DFT results

ruthenium interstitial in amorphous Si2N2O, charge +2, Fermi level at mid-gap, mean over cells' lowest sites by r2SCAN+rVV10 on r2SCAN geometries (remark: not checked against measurements; a learned potential made the glass; the guest binds to a flaw of the glass in some cells) => dissolution energy relative to bulk Ru 5.08 eV, solution energy relative to an isolated Ru atom -1.59 eV